Simulation summary

Formula, Case, Functional, Remark, Result
N(CH3)3(ads) → CH3N(CH2)CH3(ads) + H(ads) on the W(110) surface, -, rev-vdW-DF2, not checked against measurements, energy of reaction with all species adsorbed separately -0.84 eV
clean (110) facet of Mo, "reaction [C2H5O]* + Mo(CO)6 → [C2H5O]Mo(CO)5* + CO at a full inhibitor layer of ethanol (bound by EtOH → C2H5O* + ½ H2; 5.9 per nm²), in-plane cell area 1.54 nm², pressure of the gas 10 Pa", transition-state theory on r2SCAN+rVV10, "not checked against measurements; from a constrained structure, not a true saddle; the top may be a constrained point on the way into the layer; with estimated vibrations", "activation energy of the reaction from the adsorbed state, from the local Arrhenius slope at 250 °C 1.59 eV; log10(ν / s⁻¹) of the reaction out of the adsorbed state at 250 °C 9.4; log k (base 10, k in s⁻¹) for the surface reaction from the adsorbed state at 250 °C -6.0; log10 of the reverse rate constant in s⁻¹ at 250 °C -10.5; log10 of the reaction probability per surface collision at 250 °C -19.8"